Simulation summary

Within LDA, NbMnP(010) (No. 62) (5.4 Å slab) (remark: doubtful: it includes the strain energy of another functional's geometry) is found to have a surface formation energy of 3.30 J m-2.